Q: What does rVV10 give for a sheet of BiTe2Br4 (P-1) (2 layers)?
A: The conduction band minimum below the vacuum level is 5.67 eV.

Q: What does PBE0 give for substitutional Cl on the S site (site 3 of 3) in Sn3HfS3Se5 (P3m1) (1 in 9) (remark: doubtful)?
A: The total spin magnetic moment of the cell is 0.500 μ_B and the maximum site-projected spin moment is 0.048 μ_B.

Task: estimate the sX-LDA result for barium zinc oxysulfide (Pca2_1).
Answer: calculated Eg^dir 2.604 eV

Task: estimate the BEEF-vdW result for a (11-20) slab of GaZnAg (about 9 Å thick) (remark: doubtful).
Answer: N(E) within ~0.2 eV of EF 0.326 states/eV per atom

Q: What does rVV10 give for PtZrSe2Te2 (P3m1)?
A: The N(E) within ~0.4 eV of EF is 0.274 states/eV per atom.

Task: estimate the r2SCAN+rVV10 result for AlCrSe3 (Cmc2_1).
Answer: directionally averaged hole effective mass (harmonic mean) 0.704 m₀ and maximum site-projected spin moment 3.151 μ_B

Q: What does mTASK give for the (110) surface of Ni2CuAl3 (P4/mmm) (6.1 Å film) (remark: doubtful: the run may have ended in a false, metastable or unconverged electronic or spin state)?
A: The work function Φ is 4.45 eV.

Task: estimate the HISS result for the (001) surface of Zr5Te4 (I4/m) (5.7 Å film) (remark: doubtful: it includes the strain energy of another functional's geometry).
Answer: specific surface energy 1.10 J m-2

Task: estimate the PET-OMAD-S (machine-learned potential) result for Ag2LaLiP2 (P-3m1).
Answer: single-crystal elastic constant C44 21.60 GPa, Poisson's ratio (Hill) 0.361, polycrystalline longitudinal sound velocity 4.107 km s⁻¹, polycrystalline shear wave velocity 1.916 km s⁻¹ and Debye characteristic temperature from elastic data 244.7 K

Task: estimate the r2SCAN meta-GGA result for Ba substituting for Rb in RbLaMo2O8 (P4/nnc) (1 in 4).
Answer: substitution energy E_sub -0.97 eV

Q: What does EAM (force field) give for Pt2Co3Fe3 (Fmmm)?
A: The bulk modulus B0 is 178 GPa.

Task: estimate the HISS result for the (101) facet of Al3CoRu2 (P4/mmm) (13.9 Å film).
Answer: calculated band gap 0.00 eV